intermetallic BaCa5Ag6 (space group Cmmm) / r2SCAN / product of resistivity and electron mean free path along the least favourable axis: 14.3 ×10⁻¹⁶ Ω m²
lanthanum chromium iron carbide LaCrFeC2 (space group I-4m2) / r2SCAN / product of resistivity and electron mean free path along the least favourable axis: 17.6 ×10⁻¹⁶ Ω m² / degree of transport spin polarisation: 2 %
intermetallic Nb2VFe (space group P4/mmm) / r2SCAN / product of resistivity and electron mean free path along the least favourable axis: 9.50 ×10⁻¹⁶ Ω m² / degree of transport spin polarisation: -13 %
Ti6Zn5Ga (space group Cmmm) / r2SCAN / product of resistivity and electron mean free path along the least favourable axis: 22.0 ×10⁻¹⁶ Ω m² / degree of transport spin polarisation: 3 %